DFT results

We ran r2SCAN meta-GGA on tetragonal Rh2VAl (I4/mmm) and found that its interband ε_2 at 3 eV is 20 and its interband ε_2 at 5 eV is 8.8.

When Ca2Pd3Pt (R-3m) is calculated with r2SCAN meta-GGA, the interband ε_2 at 0.5 eV is 42, the interband ε_2 at 0.75 eV is 45, the interband ε_2 at 1 eV is 28, the interband ε_2 at 1.25 eV is 32, the interband ε_2 at 1.5 eV is 34 and the interband ε_2 at 2 eV is 14.

We ran r2SCAN meta-GGA on cubic terbium (Im-3m) and found that its interband ε_2 at 0.5 eV is 33, its interband ε_2 at 0.75 eV is 14, its interband ε_2 at 1 eV is 14, its interband ε_2 at 1.25 eV is 12, its interband ε_2 at 1.5 eV is 12 and its interband ε_2 at 2 eV is 13.

We ran r2SCAN meta-GGA on tetragonal Sr2MgAg3In4 (P-4m2) and found that its interband ε_2 at 3 eV is 7.1 and its interband ε_2 at 5 eV is 3.9.

When orthorhombic SrPtGa2Ge (Imm2) is calculated with r2SCAN meta-GGA, the interband ε_2 at 3 eV is 14 and the interband ε_2 at 5 eV is 6.7.

When hexagonal ZnGa6Al2 (P-6m2) is calculated with r2SCAN meta-GGA, the interband ε_2 at 3 eV is 3.1 and the interband ε_2 at 5 eV is 0.91.

We ran r2SCAN meta-GGA on tetragonal Zr2Fe2Ga (P4/mbm) and found that its interband ε_2 at 3 eV is 17 and its interband ε_2 at 5 eV is 11.

When orthorhombic Y2PdCu3 (Pmm2) is calculated with r2SCAN meta-GGA, the interband ε_2 at 3 eV is 11 and the interband ε_2 at 5 eV is 5.0.

We ran r²SCAN+rVV10 on rhombohedral Ti3SbS8 (R-3m) and found that its interband ε_2 at 0.5 eV is 0.23, its interband ε_2 at 0.75 eV is 3.6, its interband ε_2 at 1 eV is 11, its interband ε_2 at 1.25 eV is 12, its interband ε_2 at 1.5 eV is 12 and its interband ε_2 at 2 eV is 8.7.

When monoclinic LaYPd (P2_1/c) is calculated with r2SCAN meta-GGA, the interband ε_2 at 0.5 eV is 78, the interband ε_2 at 0.75 eV is 51, the interband ε_2 at 1 eV is 39, the interband ε_2 at 1.25 eV is 35, the interband ε_2 at 1.5 eV is 27 and the interband ε_2 at 2 eV is 15.

We ran r2SCAN meta-GGA on orthorhombic La4Ni3Ir (Pmm2) and found that its interband ε_2 at 3 eV is 15 and its interband ε_2 at 5 eV is 7.0.

When HfTi2NbN4 (P2/m) is calculated with r2SCAN meta-GGA, the interband ε_2 at 0.5 eV is 108, the interband ε_2 at 0.75 eV is 40, the interband ε_2 at 1 eV is 16, the interband ε_2 at 1.25 eV is 9.7, the interband ε_2 at 1.5 eV is 6.9 and the interband ε_2 at 2 eV is 3.1.

We ran r2SCAN meta-GGA on orthorhombic CaYAl6 (Pmm2) and found that its interband ε_2 at 0.5 eV is 81, its interband ε_2 at 0.75 eV is 39, its interband ε_2 at 1 eV is 36, its interband ε_2 at 1.25 eV is 36, its interband ε_2 at 1.5 eV is 35 and its interband ε_2 at 2 eV is 31.

When monoclinic La8PtCu2 (C2/m) is calculated with r2SCAN meta-GGA, the interband ε_2 at 3 eV is 8.1 and the interband ε_2 at 5 eV is 5.9.

When monoclinic MgNi3P2 (C2/m) is calculated with r2SCAN meta-GGA, the interband ε_2 at 0.5 eV is 48, the interband ε_2 at 0.75 eV is 35, the interband ε_2 at 1 eV is 33, the interband ε_2 at 1.25 eV is 27, the interband ε_2 at 1.5 eV is 27 and the interband ε_2 at 2 eV is 17.

When tetragonal La2O (P4/mmm) is calculated with r2SCAN meta-GGA, the interband ε_2 at 3 eV is 4.8 and the interband ε_2 at 5 eV is 2.3.

We ran r2SCAN meta-GGA on hexagonal Ca2Ir7Al12 (P-6) and found that its interband ε_2 at 0.5 eV is 60, its interband ε_2 at 0.75 eV is 34, its interband ε_2 at 1 eV is 31, its interband ε_2 at 1.25 eV is 31, its interband ε_2 at 1.5 eV is 22 and its interband ε_2 at 2 eV is 15.

When monoclinic Hf3Au2Zn4 (C2/m) is calculated with r2SCAN meta-GGA, the interband ε_2 at 0.5 eV is 57, the interband ε_2 at 0.75 eV is 38, the interband ε_2 at 1 eV is 22, the interband ε_2 at 1.25 eV is 18, the interband ε_2 at 1.5 eV is 18 and the interband ε_2 at 2 eV is 22.

When tetragonal Ti4AlGe6Si (I-4m2) is calculated with r2SCAN meta-GGA, the interband ε_2 at 3 eV is 21 and the interband ε_2 at 5 eV is 16.

When hexagonal Zr5In3Se (P6_3/mcm) is calculated with r2SCAN meta-GGA, the interband ε_2 at 0.5 eV is 48, the interband ε_2 at 0.75 eV is 36, the interband ε_2 at 1 eV is 24, the interband ε_2 at 1.25 eV is 25, the interband ε_2 at 1.5 eV is 26 and the interband ε_2 at 2 eV is 17.

When tetragonal Mg2ZnGa (P4/mmm) is calculated with r2SCAN meta-GGA, the interband ε_2 at 0.5 eV is 75, the interband ε_2 at 0.75 eV is 55, the interband ε_2 at 1 eV is 31, the interband ε_2 at 1.25 eV is 21, the interband ε_2 at 1.5 eV is 13 and the interband ε_2 at 2 eV is 5.0.

We ran r2SCAN meta-GGA on Pt2Cu2P (Ccc2) and found that its interband ε_2 at 3 eV is 16 and its interband ε_2 at 5 eV is 7.6.

We ran r2SCAN meta-GGA on tetragonal TiNbRh2 (P4/mmm) and found that its interband ε_2 at 3 eV is 23 and its interband ε_2 at 5 eV is 14.

When tetragonal Sr4PdPt (P4/mmm) is calculated with r2SCAN meta-GGA, the interband ε_2 at 3 eV is 2.9 and the interband ε_2 at 5 eV is 4.6.

We ran r2SCAN meta-GGA on tetragonal Mg14AgAl (P4/mmm) and found that its interband ε_2 at 0.5 eV is 150, its interband ε_2 at 0.75 eV is 88, its interband ε_2 at 1 eV is 47, its interband ε_2 at 1.25 eV is 32, its interband ε_2 at 1.5 eV is 25 and its interband ε_2 at 2 eV is 9.0.

We ran r2SCAN meta-GGA on FeCo2 (P-3m1) and found that its interband ε_2 at 3 eV is 20 and its interband ε_2 at 5 eV is 4.6.

When monoclinic Ag2Zn3Al7 (P2/m) is calculated with r2SCAN meta-GGA, the interband ε_2 at 3 eV is 9.6 and the interband ε_2 at 5 eV is 2.0.

We ran r2SCAN meta-GGA on monoclinic calcium triphosphide (C2/m) and found that its interband ε_2 at 0.5 eV is 1.8, its interband ε_2 at 0.75 eV is 1.2, its interband ε_2 at 1 eV is 1.2, its interband ε_2 at 1.25 eV is 1.4, its interband ε_2 at 1.5 eV is 2.4 and its interband ε_2 at 2 eV is 4.5.

When orthorhombic NbCuGaAl (Pmmm) is calculated with r2SCAN meta-GGA, the interband ε_2 at 3 eV is 16 and the interband ε_2 at 5 eV is 12.

We ran r2SCAN meta-GGA on orthorhombic Rh2ZnGa (Pmma) and found that its interband ε_2 at 0.5 eV is 25, its interband ε_2 at 0.75 eV is 18, its interband ε_2 at 1 eV is 15, its interband ε_2 at 1.25 eV is 15, its interband ε_2 at 1.5 eV is 16 and its interband ε_2 at 2 eV is 16.

When tetragonal neptunium antimonide (P4/mmm) is calculated with r²SCAN+rVV10, the interband ε_2 at 0.5 eV is 49, the interband ε_2 at 0.75 eV is 31, the interband ε_2 at 1 eV is 24, the interband ε_2 at 1.25 eV is 19, the interband ε_2 at 1.5 eV is 14 and the interband ε_2 at 2 eV is 14.

When Ba2Au5Zn5 (Pmmm) is calculated with r2SCAN meta-GGA, the interband ε_2 at 3 eV is 5.2 and the interband ε_2 at 5 eV is 5.5.